Calculated properties

DFT-r2SCAN predicts that Pt2ZrGa in Cmcm has an optical absorption per unit volume of a small spherical particle in water between 400 and 700 nm of 10 μm²/μm³ and an optical absorption per unit volume of a small spherical particle in water between 700 and 1350 nm of 4.3 μm²/μm³.

DFT-r2SCAN gives Sr2PtGe3 in Pmm2 an optical absorption per unit volume of a small spherical particle in water between 400 and 700 nm of 12 μm²/μm³ and an optical absorption per unit volume of a small spherical particle in water between 700 and 1350 nm of 5.1 μm²/μm³.

DFT-r2SCAN predicts that intermetallic BaMg<sub>3</sub>Rh in Pm-3m has an optical absorption per unit volume of a small spherical particle in water between 400 and 700 nm of 19 μm²/μm³ and an optical absorption per unit volume of a small spherical particle in water between 700 and 1350 nm of 12 μm²/μm³.

DFT-r2SCAN predicts that intermetallic Mg<sub>2</sub>Pd<sub>9</sub>Sn in I4mm has an optical absorption per unit volume of a small spherical particle in water between 400 and 700 nm of 17 μm²/μm³ and an optical absorption per unit volume of a small spherical particle in water between 700 and 1350 nm of 4.0 μm²/μm³.

DFT-r2SCAN gives intermetallic TiRh<sub>3</sub>Al<sub>2</sub> in P4/mmm an optical absorption per unit volume of a small spherical particle in water between 400 and 700 nm of 11 μm²/μm³ and an optical absorption per unit volume of a small spherical particle in water between 700 and 1350 nm of 6.2 μm²/μm³.

DFT-r2SCAN gives intermetallic BaNi<sub>2</sub>In in R-3m an optical absorption per unit volume of a small spherical particle in water between 400 and 700 nm of 24 μm²/μm³ and an optical absorption per unit volume of a small spherical particle in water between 700 and 1350 nm of 7.7 μm²/μm³.

DFT-r2SCAN gives intermetallic Y<sub>3</sub>Rh<sub>2</sub>Cu in P4/mmm an optical absorption per unit volume of a small spherical particle in water between 400 and 700 nm of 25 μm²/μm³ and an optical absorption per unit volume of a small spherical particle in water between 700 and 1350 nm of 6.2 μm²/μm³.

DFT-r2SCAN predicts that TiTaNbMo in Imm2 has an optical absorption per unit volume of a small spherical particle in water between 400 and 700 nm of 13 μm²/μm³ and an optical absorption per unit volume of a small spherical particle in water between 700 and 1350 nm of 4.0 μm²/μm³.

DFT-r2SCAN predicts that intermetallic Ti<sub>4</sub>Ta<sub>4</sub>Mo<sub>3</sub> in C2/m has an optical absorption per unit volume of a small spherical particle in water between 400 and 700 nm of 12 μm²/μm³ and an optical absorption per unit volume of a small spherical particle in water between 700 and 1350 nm of 4.1 μm²/μm³.

DFT-r2SCAN predicts that intermetallic SrCaNi<sub>2</sub>In<sub>4</sub> in Amm2 has an optical absorption per unit volume of a small spherical particle in water between 400 and 700 nm of 17 μm²/μm³ and an optical absorption per unit volume of a small spherical particle in water between 700 and 1350 nm of 7.1 μm²/μm³.

DFT-r2SCAN gives the zirconium aluminum carbide Zr<sub>6</sub>AlC<sub>4</sub> in Cmcm an optical absorption per unit volume of a small spherical particle in water between 400 and 700 nm of 13 μm²/μm³ and an optical absorption per unit volume of a small spherical particle in water between 700 and 1350 nm of 6.7 μm²/μm³.

DFT-r2SCAN gives intermetallic SrAgAl in Pnma an optical absorption per unit volume of a small spherical particle in water between 400 and 700 nm of 19 μm²/μm³ and an optical absorption per unit volume of a small spherical particle in water between 700 and 1350 nm of 4.7 μm²/μm³.

DFT-r2SCAN gives intermetallic Zr<sub>2</sub>PdGa<sub>3</sub> in Cm an optical absorption per unit volume of a small spherical particle in water between 400 and 700 nm of 13 μm²/μm³ and an optical absorption per unit volume of a small spherical particle in water between 700 and 1350 nm of 5.7 μm²/μm³.

DFT-r2SCAN gives the scandium nickel aluminum germanide Sc<sub>3</sub>NiAl<sub>3</sub>Ge<sub>2</sub> in P-62m an optical absorption per unit volume of a small spherical particle in water between 400 and 700 nm of 12 μm²/μm³ and an optical absorption per unit volume of a small spherical particle in water between 700 and 1350 nm of 4.3 μm²/μm³.

DFT-r2SCAN gives inverse Heusler Mn<sub>2</sub>CoSi an optical absorption per unit volume of a small spherical particle in water between 400 and 700 nm of 7.8 μm²/μm³ and an optical absorption per unit volume of a small spherical particle in water between 700 and 1350 nm of 3.2 μm²/μm³.

DFT-r2SCAN predicts that La2Mg4CuAg in Amm2 has an optical absorption per unit volume of a small spherical particle in water between 400 and 700 nm of 22 μm²/μm³ and an optical absorption per unit volume of a small spherical particle in water between 700 and 1350 nm of 4.2 μm²/μm³.

DFT-r2SCAN predicts that intermetallic Fe<sub>5</sub>Co<sub>2</sub> in I4/mmm has an optical absorption per unit volume of a small spherical particle in water between 400 and 700 nm of 14 μm²/μm³ and an optical absorption per unit volume of a small spherical particle in water between 700 and 1350 nm of 5.9 μm²/μm³.

DFT-r2SCAN gives Y2NiCu3 in Pmm2 an optical absorption per unit volume of a small spherical particle in water between 400 and 700 nm of 21 μm²/μm³ and an optical absorption per unit volume of a small spherical particle in water between 700 and 1350 nm of 4.7 μm²/μm³.

DFT-r2SCAN gives intermetallic LaSc<sub>2</sub>Rh in P4/mmm an optical absorption per unit volume of a small spherical particle in water between 400 and 700 nm of 22 μm²/μm³ and an optical absorption per unit volume of a small spherical particle in water between 700 and 1350 nm of 5.4 μm²/μm³.

DFT-r2SCAN predicts that intermetallic Pd<sub>3</sub>Pt in Cmmm has an optical absorption per unit volume of a small spherical particle in water between 400 and 700 nm of 13 μm²/μm³ and an optical absorption per unit volume of a small spherical particle in water between 700 and 1350 nm of 2.4 μm²/μm³.

DFT-r2SCAN predicts that LaOsSi3 in I4mm has an optical absorption per unit volume of a small spherical particle in water between 400 and 700 nm of 14 μm²/μm³ and an optical absorption per unit volume of a small spherical particle in water between 700 and 1350 nm of 4.4 μm²/μm³.

r2SCAN+rVV10 predicts that Ba<sub>2</sub>Sb<sub>2</sub>As in Immm has an optical absorption per unit volume of a small spherical particle in water between 400 and 700 nm of 14 μm²/μm³ and an optical absorption per unit volume of a small spherical particle in water between 700 and 1350 nm of 3.2 μm²/μm³.

DFT-r2SCAN gives intermetallic LaZrCu in Cmcm an optical absorption per unit volume of a small spherical particle in water between 400 and 700 nm of 15 μm²/μm³ and an optical absorption per unit volume of a small spherical particle in water between 700 and 1350 nm of 5.0 μm²/μm³.

DFT-r2SCAN gives the lutetium platinum silicide LuPt<sub>2</sub>Si<sub>2</sub> in P4/nmm an optical absorption per unit volume of a small spherical particle in water between 400 and 700 nm of 20 μm²/μm³ and an optical absorption per unit volume of a small spherical particle in water between 700 and 1350 nm of 8.1 μm²/μm³.

DFT-r2SCAN gives intermetallic NbPd<sub>6</sub>Zn in P4/mmm an optical absorption per unit volume of a small spherical particle in water between 400 and 700 nm of 8.8 μm²/μm³ and an optical absorption per unit volume of a small spherical particle in water between 700 and 1350 nm of 2.7 μm²/μm³.

r2SCAN+rVV10 predicts that Sb<sub>4</sub>S<sub>3</sub> in R-3m has an optical absorption per unit volume of a small spherical particle in water between 400 and 700 nm of 7.1 μm²/μm³ and an optical absorption per unit volume of a small spherical particle in water between 700 and 1350 nm of 2.2 μm²/μm³.

r2SCAN+U gives cubic BaFeO3 in Pm-3m an optical absorption per unit volume of a small spherical particle in water between 400 and 700 nm of 20 μm²/μm³ and an optical absorption per unit volume of a small spherical particle in water between 700 and 1350 nm of 14 μm²/μm³.

DFT-r2SCAN gives intermetallic MgZrTi in P4/nmm an optical absorption per unit volume of a small spherical particle in water between 400 and 700 nm of 13 μm²/μm³ and an optical absorption per unit volume of a small spherical particle in water between 700 and 1350 nm of 3.4 μm²/μm³.

DFT-r2SCAN gives WFeRuZn in F-43m an optical absorption per unit volume of a small spherical particle in water between 400 and 700 nm of 8.1 μm²/μm³ and an optical absorption per unit volume of a small spherical particle in water between 700 and 1350 nm of 3.7 μm²/μm³.

DFT-r2SCAN predicts that the strontium magnesium germanide SrMg<sub>5</sub>Ge<sub>2</sub> in Immm has an optical absorption per unit volume of a small spherical particle in water between 400 and 700 nm of 11 μm²/μm³ and an optical absorption per unit volume of a small spherical particle in water between 700 and 1350 nm of 4.2 μm²/μm³.

DFT-r2SCAN predicts that intermetallic Ca<sub>3</sub>In<sub>2</sub>Sn<sub>4</sub> in C2/m has an optical absorption per unit volume of a small spherical particle in water between 400 and 700 nm of 11 μm²/μm³ and an optical absorption per unit volume of a small spherical particle in water between 700 and 1350 nm of 3.3 μm²/μm³.

DFT-r2SCAN predicts that intermetallic Sc<sub>5</sub>Ru<sub>4</sub>Hg in P4/mmm has an optical absorption per unit volume of a small spherical particle in water between 400 and 700 nm of 15 μm²/μm³ and an optical absorption per unit volume of a small spherical particle in water between 700 and 1350 nm of 9.0 μm²/μm³.